Computed values

Task: estimate the HSE06 result for C4H6CuO6 (space group P21/c).
Answer: computed electronic band gap 4.25 eV

Task: estimate the r²SCAN result for BaPt₆Sb₄ (space group I4̄2m).
Answer: Ba 5p electron count per atom (filled states) 6.0, centre of gravity of the occupied Ba 5p states with respect to the Fermi energy -13.57 eV, Pt 5d electron count per atom (filled states) 9.1, centre of gravity of the occupied Pt 5d states with respect to the Fermi energy -3.41 eV, Sb 5s electron count per atom (filled states) 1.7 and centre of gravity of the occupied Sb 5s states with respect to the Fermi energy -10.04 eV

Q: What does r²SCAN give for Ta4InC2S (space group P-6m2)?
A: The reflectivity for light of wavelength 450 nm is 45 %, the reflectivity for light of wavelength 550 nm is 48 %, the reflectivity for light of wavelength 633 nm is 57 % and the reflectivity for light of wavelength 650 nm is 59 %.

Task: estimate the r2SCAN+rVV10 result for PdV₂Te₆ (space group C2/m).
Answer: formation energy per atom -0.32 eV per atom

Q: What does r²SCAN give for Gd₃NbO₇ (space group Pc)?
A: The closest Nb–O contact distance is 1.89 angstrom and the closest Gd–O contact distance is 2.17 angstrom.

Q: What does r²SCAN give for SrVRuAs₂ (space group I4̄m2)?
A: The formation energy per atom is -0.77 eV per atom.

Q: What does r2SCAN+U give for orthorhombic perovskite CaCoO3 (space group Pnma)?
A: The Co 3d electron count per atom (filled states) is 6.8, the centre of gravity of the occupied Co 3d states with respect to the Fermi energy is -4.56 eV, the O 2p electron count per atom (filled states) is 5.1 and the centre of gravity of the occupied O 2p states with respect to the Fermi energy is -2.35 eV.

Q: What does r²SCAN give for MgZrPd₆ (space group P4/mmm)?
A: The imaginary part of the interband dielectric function at 0.5 eV is 36, the imaginary part of the interband dielectric function at 0.75 eV is 32, the imaginary part of the interband dielectric function at 1 eV is 17, the imaginary part of the interband dielectric function at 1.25 eV is 15, the imaginary part of the interband dielectric function at 1.5 eV is 17 and the imaginary part of the interband dielectric function at 2 eV is 37.

Task: estimate the r²SCAN result for MgGa₄Al₃ (space group Pmma).
Answer: plasma frequency 8.61 eV, root mean square (RMS) electron velocity on the Fermi surface 11.7 ×10⁵ m/s, electrical resistivity times electron MFP 8.35 ×10⁻¹⁶ Ω m², smallest intraband plasma frequency 7.97 eV, largest principal plasma frequency 9.06 eV and ρλ product along the best axis 7.96 ×10⁻¹⁶ Ω m²

Task: estimate the r²SCAN result for La2CoPtN (space group P4/mmm).
Answer: absorption cross section per unit volume of a small sphere in water from 400 to 700 nm 20 μm²/μm³ and absorption cross section per unit volume of a small sphere in water from 700 to 1350 nm 6.5 μm²/μm³

Q: What does r²SCAN give for Sr₃Pt₃Cu (space group C2/m)?
A: The formation energy per atom is -0.73 eV per atom.

Task: estimate the HSE06 result for AgMgRhF₆ (space group P3̄1c).
Answer: computed minimum direct band gap 4.02 eV and computed E_gap with SO coupling 3.91 eV

Q: What does HSE06 give for Rb₃Mn₂S₄ (space group C2/c)?
A: The computed electronic band gap is 0.00 eV.

Task: estimate the r2SCAN+rVV10 shifted to the HSE06 gap result for C₃₀H₄₀CoN₆ (space group P1̄).
Answer: refractive index at 589 nm for light polarized at 48° to b 1.65, refractive index at 589 nm at 41° to the c axis 1.69 and index of refraction at 47° to the a-axis for a wavelength of 589 nm 1.82

Task: estimate the r2SCAN+U result for ZnCo₄O₈ (space group C2/m).
Answer: largest sphere-integrated spin magnetisation 1.00 Bohr magnetons, avg. spin splitting (VBM − 1 eV to VBM) 0.044 eV, splitting between spin-up and spin-down bands averaged over the bottom 1 eV of empty states 0.054 eV and stabilization energy of the best altermagnetic state over the best competing magnetic state -0.2 meV per magnetic atom

Task: estimate the r²SCAN result for Fe₂CoSi (space group Pmmm).
Answer: real part ε1 of the complex permittivity for 633 nm light 0.13 and imaginary part of the relative permittivity at 633 nm 23